When RhTeAt (C2/m) is calculated with r2SCAN+rVV10, the field gradient Vzz (Rh) is -2.17 ×10²¹ V/m², the field gradient's asymmetry (Rh) is 0.40, the field gradient Vzz (Te) is -10.2 ×10²¹ V/m², the field gradient's asymmetry (Te) is 0.84, the field gradient Vzz (At) is 31.3 ×10²¹ V/m² and the field gradient's asymmetry (At) is 0.51.
We ran r2SCAN on rhombohedral Sc3ZrAu4 (R-3m) and found that its width of hyperbolic range is 0.00 eV and its mean interband ε2 from 800 to 2500 nm is 26.
We ran r2SCAN+rVV10 on tetragonal SrCuSb (I41md) and found that its interband onset is 1.04 eV, its sunlight absorbed by an opaque piece is 59 %, its daylight through a 10 nm film is 29 %, its width of hyperbolic range is 0.00 eV and its mean interband ε2 from 800 to 2500 nm is 2.2.
When tetragonal PdAuGa4 (P4/mmm) is calculated with r2SCAN, the nearest neighbours (Pd–Ga) is 2.56 Å and the nearest neighbours (Au–Ga) is 2.64 Å.
When Sr4GaP (Cmmm) is calculated with r2SCAN, the plasma frequency is 2.16 eV, the rms Fermi velocity is 4.64 ×10⁵ m/s, the resistivity times mean free path is 50.5 ×10⁻¹⁶ Ω m², the lowest plasma frequency is 2.06 eV, the highest plasma frequency is 2.30 eV and the resistivity times mean free path along best axis is 47.7 ×10⁻¹⁶ Ω m².
When AlOF (P41212) is calculated with r2SCAN, the nearest neighbours (Al–O) is 1.77 Å and the nearest neighbours (Al–F) is 1.85 Å.
We ran r2SCAN+rVV10 on rhombohedral CsK2PuI6 (R3) and found that its sizes of spin moments (with spin-orbit coupling, Pu) is 4.76 μB and its net spin moment (with spin-orbit coupling) is 4.86 μB per formula unit.
When tetragonal Ag4In (I4/m) is calculated with r2SCAN, the mean Bader charge (Ag) is -0.11 e and the mean Bader charge (In) is 0.44 e.
We ran r2SCAN on tetragonal Ba2MgGa7 (P-4m2) and found that its bulk modulus is 50 GPa.
We ran r2SCAN on triclinic Li2Ca4Si4O13 (P-1) and found that its gap slope with pressure is 56.2 meV/GPa, its computed gap slope with log volume is -4.78 eV, its computed least direct gap slope with log volume is -4.77 eV and its hydrostatic bulk modulus is 85.0 GPa.
When tetragonal Np4PuS10 (I4/m) is calculated with r2SCAN, the net magnetic moment is 1.07 μB per atom.
When triclinic C8H6F3NO (P-1) is calculated with r2SCAN+rVV10, the computed least direct gap is 3.70 eV.
We ran r2SCAN on tetragonal K2ZnCl2F2 (I4/mmm) and found that its hole mass (in the ab plane) is 3.7 m_e and its hole mass (along c) is 14 m_e.
We ran r2SCAN+U on triclinic LiMo3O4(PO4)3 (P-1) and found that its shear modulus is 32.7 GPa, its Young's modulus is 82.5 GPa, its Poisson ratio is 0.26, its density is 3.62 g/cm³, its hydrostatic bulk modulus is 53.2 GPa and its universal anisotropy index is 2.1.
We ran r2SCAN shifted to the HSE06 gap on orthorhombic Mg2(BO3)F (Pnma) and found that its onset of direct absorption at 1 per μm is 6.90 eV, its computed onset above band gap is 0.37 eV, its onset of direct absorption at 10 per μm is 8.60 eV, its direct absorption at 589 nm is 0.00 per μm and its efficiency of an ideal solar cell 0.5 μm thick by direct absorption is 0.0 %.
When monoclinic Zr3Au4Al2 (C2/m) is calculated with r2SCAN, the field gradient Vzz (Al) is 3.19 ×10²¹ V/m², the field gradient's asymmetry (Al) is 0.22, the quadrupole coupling size (Al) is 11.3 MHz and the highest NQR line (Al) is 3.35 MHz.
We ran r2SCAN on trigonal Ca3Cu4Sb4 (P-3m1) and found that its absorption of a small sphere in water (400 to 700 nm) is 14 μm²/μm³ and its absorption of a small sphere in water (700 to 1350 nm) is 8.4 μm²/μm³.
When orthorhombic NaCuCd2F8 (Cmmm) is calculated with r2SCAN shifted to the HSE06 gap, the refractive index at 589 nm (along a) is 1.68, the refractive index at 589 nm (along b) is 1.70 and the refractive index at 589 nm (along c) is 1.67.
We ran r2SCAN on rhombohedral YMgAg4Al2 (R-3m) and found that its states at the Fermi level per eV per atom of its element (Y 4d) is 1.15, its states at the Fermi level per eV per atom of its element (Ag 4d) is 0.066 and its states at the Fermi level per eV per atom of its element (Al 3p) is 0.62.
When rhombohedral Rb3In(OH)6 (R-3c) is calculated with r2SCAN, the electron mass (in the ab plane) is 0.49 m_e and the electron mass (along c) is 0.44 m_e.
We ran r2SCAN on La2ScHfPt2 (Ibam) and found that its permittivity at 633 nm (ε1) is -0.89 and its permittivity at 633 nm (ε2) is 20.
When hexagonal Nb2Ni12P7 (P-6) is calculated with r2SCAN, the electrons per atom (filled shells, Nb 4d) is 4.5, the band centre from the Fermi level (filled shells, Nb 4d) is -3.04 eV, the electrons per atom (filled shells, Ni 3d) is 8.8, the band centre from the Fermi level (filled shells, Ni 3d) is -2.69 eV, the electrons per atom (filled shells, P 3p) is 3.8 and the band centre from the Fermi level (filled shells, P 3p) is -5.95 eV.
When Ti6TaSn (Amm2) is calculated with r2SCAN, the electrons per atom (filled shells, Sn 5p) is 3.3 and the band centre from the Fermi level (filled shells, Sn 5p) is -3.28 eV.
We ran r2SCAN+U on trigonal YFePoO6 (P-31c) and found that its mean electron effective mass is 1.10 electron masses.